Task: estimate the r²SCAN result for Al at the Σ9 (114)[1-10] symmetric tilt grain boundary in fcc Cu (substituting for Cu 3.2 Å from the boundary plane, one solute atom per 1.08 nm²) (remark: this method missed its lab check).
Answer: segregation energy relative to a substitutional site in bulk Cu (negative = favorable segregation) 0.03 eV